Calculated properties

compound & symmetry & system & theory & result & expt. \\
\hline
TiCo₂Sn & P4/mmm, #123 & (001)-plane biaxial strain: +0.5% & r2SCAN & unit-cell edge length a 3.113 Å; c 5.920 Å; density 8.233 g cm⁻³; mean NN distance 2.622 Å; minimum first-shell distance around Ti 2.591 Å; maximum first-shell Ti–neighbour separation r_max 2.591 Å & unstrained TiCo2Sn (AlCu2Mn type, Fm-3m): density 8.49 g/cm³ (X-ray density) \\
SnGeCSi5 & P222 & -3% uniaxial strain along [001] & r2SCAN & unit-cell edge length a 5.314 Å; b-axis length 5.403 Å; c 5.222 Å; density 3.808 g cm⁻³; mean NN distance 2.166 Å; minimum first-shell distance around Si 2.019 Å & - \\
tetragonal silver gallium sulfide & - & - & HSE06 & unit-cell edge length a 5.764 Å; c 10.45 Å; density 4.622 g cm⁻³; mean NN distance 2.359 Å; minimum first-shell distance around Ag 2.568 Å; maximum first-shell Ag–neighbour separation r_max 2.568 Å & a = 5.75, c = 10.29 Å (chalcopyrite, 298 K), density 4.7 g/cm³ \\
CuCo₅ & Cmmm, #65 & (100)-plane biaxial strain: +0.75% & r2SCAN & unit-cell edge length a 3.578 Å; b-axis length 10.13 Å; c 3.643 Å; density 9.006 g cm⁻³; mean NN distance 2.444 Å; minimum first-shell distance around Co 2.411 Å & - \\
TiVRh & P2/c, #13 & at 10 GPa & r2SCAN & unit-cell edge length a 5.986 Å; b-axis length 6.058 Å; c 9.544 Å; density 8.166 g cm⁻³; mean NN distance 2.511 Å; minimum first-shell distance around Ti 2.516 Å & - \\
hexagonal gadolinium oxide & - & - & PBEsol & unit-cell edge length a 3.705 Å; c 5.834 Å; density 8.677 g cm⁻³; mean NN distance 2.299 Å; minimum first-shell distance around O 2.229 Å; maximum first-shell O–neighbour separation r_max 2.581 Å & Gd2O3 (Ia-3): density 7.407 g/cm³ (291 K, pycnometry) \\
Sr3WO6 & C2/m & - & HSE06 & unit-cell edge length a 10.12 Å; b-axis length 5.919 Å; c 5.976 Å; density 6.040 g cm⁻³; mean NN distance 2.093 Å; conventional unit cell angle β 123.5 ° & - \\
KCdCoF₆ & Imma, #74 & - & PBE+U & unit-cell edge length a 7.370 Å; b-axis length 7.440 Å; c 10.12 Å & - \\
Mg₃In₂Sn₃ & Immm, #71 & - & r2SCAN & unit-cell edge length a 4.381 Å; b-axis length 4.425 Å; c 19.83 Å; density 5.690 g cm⁻³; mean NN distance 3.115 Å & - \\
Zr3Hf3GeSi2 & P-62m & - & r2SCAN & unit-cell edge length a 7.331 Å; c 3.761 Å; density 8.896 g cm⁻³; mean NN distance 2.770 Å & - \\
Fe5CoPd2Ni2 & P4/mmm & -2% biaxial strain in the (001) plane & PBEsol & unit-cell edge length a 2.546 Å; c 17.95 Å; density 9.541 g cm⁻³; mean NN distance 2.494 Å; minimum first-shell distance around Fe 2.458 Å; maximum first-shell Fe–neighbour separation r_max 2.650 Å & - \\
ZrCuGe & P4/nmm & - & r2SCAN & unit-cell edge length a 3.811 Å; c 6.721 Å; density 7.735 g cm⁻³; mean NN distance 2.591 Å & - \\